Sn2FeZr4Hf2 (Amm2)
functional: vdW-DF3-opt1
remark: doubtful: it includes the strain energy of another functional's geometry
energy relative to the composition-weighted average of Zr6FeSn2 and Hf6FeSn2 in their P-62m forms: 23.02 meV atom⁻¹

BeCd2SeTe2 (I-4m2), Al substituting for Be, 1 in 5
functional: vdW-DF3-opt2
calculated largest energy gap near the Fermi level: 0.759 eV
calculated HOMO-LUMO energy gap ΔEHL: 0.000 eV